Simulation summary

Q: What does PBE+D3(BJ) give for Bi2Sb6SeS5Te6 in #6?
A: The formation enthalpy is -0.25 eV atom⁻¹.

Task: estimate the PBE+D3 result for In2Ga3AlAs6 in C2 (remark: doubtful: it includes the strain energy of another functional's geometry).
Answer: formation enthalpy -0.33 eV atom⁻¹

Task: estimate the r²SCAN result for Sr3SnHf2O9 in #65 (remark: doubtful: it includes the strain energy of another functional's geometry).
Answer: formation enthalpy -3.33 eV atom⁻¹

Task: estimate the PBE+SOC result for In2GaAlN4 in #8 (remark: doubtful: it includes the strain energy of another functional's geometry).
Answer: formation enthalpy -0.43 eV atom⁻¹

Q: What does LDA give for CuGaI3Br in Cm (remark: doubtful: it includes the strain energy of another functional's geometry)?
A: The formation enthalpy is -0.65 eV atom⁻¹.

Q: What does SevenNet-l3i5+D3(BJ) (machine-learned potential) give for Sb2S3 in Pnma?
A: The formation enthalpy is -0.39 eV atom⁻¹.
As measured, it has a formation enthalpy of -36 kcal/mol, or -0.312 eV/atom (298 K).

Q: What does PBE give for HfSnSe4 in #10 (remark: doubtful: it includes the strain energy of another functional's geometry)?
A: The formation enthalpy is -0.77 eV atom⁻¹.

Task: estimate the PBE result for a freestanding sheet of Bi2Sb2Se5S.
Answer: formation enthalpy -0.31 eV atom⁻¹